DFT results

compound & space group & system & theory & remark & result \\
\hline
MgCdZn$_2$Se$_4$ & Cm, monoclinic & - & DFT-LDA & - & formation energy from the elements -0.75 eV atom⁻¹ \\
(001)-oriented Ca$_2$VN$_3$ surface & C2/c, monoclinic & slab thickness = 11.5 Å & DFT (PBEsol) & - & average nearest-neighbor distance 1.965 Å; vertical distance between the film's topmost and bottommost nuclei 10.47 Å; minimum nearest-neighbour distance 1.704 Å \\
Y2ScInN4 & R3m & - & DFT (PBEsol) & without LO-TO splitting & ω$_{max}$(Γ) 587 cm-1 \\
Cr2AlB2 & Cmmm & Cd substituting for Al, 1 in 5 & revTPSS & - & near-Fermi-level density of states (DOS, window half-width ≈ 0.4 eV) 0.597 states/eV per atom \\
(100)-oriented SrSc$_2$HfGe$_2$ surface & I4mm, tetragonal & slab thickness = 6.3 Å & DFT (PBE) & - & average nearest-neighbor distance 2.877 Å; vertical distance between the film's topmost and bottommost nuclei 5.038 Å; minimum nearest-neighbour distance 2.760 Å \\
PbZnSSe & P3m1 & Al substituting for Pb (3-fold site), 12.5% Al & PBEsol+D3(BJ) & doubtful: the moment doesn't fit the electron count, so bands are partly filled on this k-mesh & net spin magnetisation per cell 0.647 μB; largest local spin magnetic moment μ$_{spin}$ 0.066 μB \\
(100)-oriented YPtGa$_3$ surface & I$\bar{4}$m2, tetragonal & slab thickness = 8.1 Å & DFT (PBE) & - & near-Fermi-level density of states (DOS, window half-width ≈ 0.2 eV) 0.464 states/eV per atom \\
(11$\bar{2}$0)-oriented HfZrN$_2$ surface & P$\bar{6}$m2, hexagonal & slab thickness = 4.8 Å & DFT (PBE) & - & workfunction 3.67 eV \\
MoW$_2$S$_3$Te$_3$ & - & nanosheet & DFT (r2SCAN) & doubtful: it includes the strain energy of another functional's geometry & E$_{mix}$ (reference: MoSTe and WSTe sheets of the same type) -2.495 meV/atom \\
HfZrCO & R3m, rhombohedral & neutral Zr on the Hf site (ZrHf), cell size N$_{atoms}$ = 28 & DFT (PBEsol) & - & near-Fermi-level density of states (DOS, window half-width ≈ 0.4 eV) 0.291 states/eV per atom \\
Ge$_2$SeTe & Cm, monoclinic & - & HSE06@PBE & - & calculated lowest direct bandgap 1.005 eV \\
(11$\bar{2}$0)-oriented NiCuIn surface & P3m1, trigonal & slab thickness = 4.2 Å & DFT (PBE) & doubtful: it includes the strain energy of another functional's geometry & surface energy 1.05 J m⁻² \\
(001)-oriented CoIr$_2$ surface & C2/c, monoclinic & slab thickness = 8.6 Å & DFT (r2SCAN) & - & near-Fermi-level density of states (DOS, window half-width ≈ 0.2 eV) 1.154 states/eV per atom; spin polarisation near the Fermi level -16.85 % \\
(11$\bar{2}$0)-oriented wurtzite SiGe surface & - & H-terminated 5.9 Å slab & DFT (PBEsol) & - & conduction band minimum below the vacuum level 2.98 eV \\
monoclinic ZrO2 & P21/c & N substituting for O (4-fold site), 1 in 16 & DFT (PBE) & doubtful & largest local spin magnetic moment μ$_{spin}$ 0.430 μB \\
(11$\bar{2}$0)-oriented Ga$_3$Al$_2$As$_2$Sb$_3$ surface & R3m, rhombohedral & slab thickness = 8.5 Å & DFT-LDA & doubtful: it includes the strain energy of another functional's geometry & surface energy 0.68 J m⁻² \\